| formula | space group | case | functional | remark | largest single-site spin moment (m_max) [μB] | experimental value |
|---|---|---|---|---|---|---|
| MnS (manganese sulfide) | R3̄m | - | LDA | - | 4.364 | MnS (α, Fm-3m): ordered moment = 5 μB (for Mn, low temperature, neutron diffraction) |
| TiBiSc₂O₆ | R3 | - | PBE | - | 0.671 | - |
| Mg₄MnO₅ | R3̄m | neutral Mg vacancy (VMg) (site 1 of 2), 40-atom cell | PBE | doubtful | 4.375 | - |
| Y₃HoN₄ | Pm3̄m | - | HSEsol | - | 3.970 | - |
| Fe2CoNi | P4/mmm | (110) surface, 4.1 Å film | r²SCAN | - | 3.093 | - |
| CrCl₃ (chromium(III) chloride) | - | 2D sheet | HSEsol | - | 2.945 | - |
| CuNi₃ | Pm3̄m | (111) slab, 10.1 Å film | WC | - | 0.604 | - |
| Zr₃Si₃N₈ | R3 | neutral N interstitial (Nᵢ), 28-atom cell | r²SCAN | - | 0.098 | - |